DFT results

SnF4 [I4/mmm]
functional: B3LYP
calculated lowest direct bandgap: 5.97 eV

chromium(III) oxychloride [Pmmn, #59], r2SCAN+U+rVV10 relaxed structure
functional: G0W0@r²SCAN
calculated lowest direct bandgap: 3.25 eV
measured: band gap = 2.8 eV (bulk)

Mo1 O7 Se1 Zn2 [P2₁, #4], using the r²SCAN-relaxed structure
functional: PBE0
calculated lowest direct bandgap: 6.06 eV

zinc-blende InP [F-43m]
functional: PBE0
calculated lowest direct bandgap: 1.98 eV
measured: band gap = 1.34 eV (zinc blende, 300 K)